Calculated properties

With DFT (r2SCAN), we obtain for the (211̄) surface of ordered Hg₀.₂₅Cd₀.₇₅Sb₀.₇₅As₀.₅P₀.₇₅ (P1) (remark: may be polar) a surface energy per unit area of 0.51 J m⁻².

Calculations on the (110) surface of Mo (Im-3m) with DFT (r2SCAN) yield a surface energy per unit area of 3.04 J m⁻². Experimentally, Mo (bcc, Im-3m) has a mean surface energy of 2.2 J/m².

Calculations on the (013) surface of CoCrMgS₄ (Imma) with DFT (r2SCAN) yield a surface energy per unit area of 0.83 J m⁻².

With DFT (r2SCAN), we obtain for the (331) surface of AuDy₂Ir (Fm3̄m) a surface energy per unit area of 1.18 J m⁻².

Calculations on the (111) surface of TaV3B6 (Amm2) with DFT (r2SCAN) yield a surface energy per unit area of 2.80 J m⁻².

With r2SCAN+D4, we obtain for the (10-2) surface of ZrTe2Se (P21/m) a surface energy per unit area of 0.17 J m⁻².

Calculations on the (12̄0) surface of Ag₆AsGe₆Sb₅Se₁₈ (P1) with DFT (r2SCAN) yield a surface energy per unit area of 0.26 J m⁻².

Calculations on the (111) surface of Gd₃OZn (Pm3̄m) with DFT (r2SCAN) yield a surface energy per unit area of 0.97 J m⁻².

Calculations on the (101̄0) surface of Cs₃O₄Ta (P6₃mc) with DFT (r2SCAN) yield a surface energy per unit area of 0.14 J m⁻².

With DFT (r2SCAN), we obtain for the (101̄1) surface of CuIn₃Ru₂Zr₃ (P6̄2m) a surface energy per unit area of 1.67 J m⁻².

Calculations on the (112̄0) surface of O₉Sc₄Y₂ (P6₃cm) with DFT (r2SCAN) yield a surface energy per unit area of 1.12 J m⁻².

With DFT (r2SCAN), we obtain for the (110) surface of GaPt₂ (Fm3̄m) a surface energy per unit area of 1.63 J m⁻².

With DFT (r2SCAN), we obtain for the (112) surface of Ru₄SnV₂Zn (P4/mmm) a surface energy per unit area of 2.31 J m⁻².

Calculations on the (110) surface of BaCdTe₂ (P2₁/c) with DFT (r2SCAN) yield a surface energy per unit area of 0.26 J m⁻².

With DFT (r2SCAN), we obtain for the (001) surface of ZnGaTiN3 (P21) a surface energy per unit area of 1.66 J m⁻².

With DFT (r2SCAN), we obtain for the (103) surface of Hf₂LiN₃ (Immm) a surface energy per unit area of 1.39 J m⁻².

Calculations on the (100) surface of O₈SiTe₂ (P1̄) with DFT (r2SCAN) (remark: may be polar) yield a surface energy per unit area of 1.27 J m⁻².

With DFT (r2SCAN), we obtain for the (121) surface of O₄TeZr (C2/c) (remark: perhaps lowered by a distortion) a surface energy per unit area of 0.18 J m⁻².

Calculations on the (001) surface of P₂SnTeZn₂ (I4̄m2) with DFT (r2SCAN) yield a surface energy per unit area of 0.62 J m⁻².

Calculations on the (101̄4) surface of O₄Si₁₂ThY₂ (R3̄m) with DFT (r2SCAN) yield a surface energy per unit area of 1.36 J m⁻².

With DFT (r2SCAN), we obtain for the (001) surface of Ca2Ta2O7 (P21) a surface energy per unit area of 0.57 J m⁻².

Calculations on the (0001) surface of Ag₂O₉Ti₄ (P3̄c1) with DFT (r2SCAN) yield a surface energy per unit area of 0.98 J m⁻².

Calculations on the (301) surface of Nb4NiGe (I422) (no spin) with DFT (r2SCAN) yield a surface energy per unit area of 2.63 J m⁻².

Calculations on the (110) surface of Y10AuP5S4 (P4/mmm) with DFT (r2SCAN) yield a surface energy per unit area of 0.76 J m⁻².